Simulation summary

## oxygen on the (110) face of molybdenum after a 30-langmuir dose of O2 at 300 K
PET-MAD (a learned potential) results
differential O adsorption energy at the final coverage: -4.24 eV
average adsorption energy per O atom: -4.74 eV